Calculated properties

## BaMn2Bi2 (space group I4/mmm), (100) surface, 6.8 Å film
HSE12 results
remark: not the ground state
D(E) averaged from about 0.2 eV below to about 0.2 eV above EF: 0.162 states/eV per atom
largest atomic spin magnetic moment: 4.371 μ_B

## HfZrW2C4 (hafnium zirconium tungsten carbide) (space group C2/m, no. 12)
r²SCAN results
D(E) averaged from about 0.2 eV below to about 0.2 eV above EF: 0.276 states/eV per atom

## Nb2CuCS2 (space group P3m1), (11-20) surface, 6.6 Å film
r²SCAN results
D(E) averaged from about 0.2 eV below to about 0.2 eV above EF: 0.270 states/eV per atom

## NbRh, (101) film, about 11 Å thick, with Zr for the outermost Nb
HSEsol results
D(E) averaged from about 0.2 eV below to about 0.2 eV above EF: 0.626 states/eV per atom